Ba₃MnSb₂O₆ (space group P3̄m1) by PBEsol → lowest Γ-point phonon frequency excluding acoustic modes (imaginary reported as negative) 91.60 cm⁻¹